DFT results

Within optPBE-vdW, Mg₂PdAu₆ in C2/m is found to have a density of states within about 0.4 eV of the Fermi level of 0.291 states/eV per atom.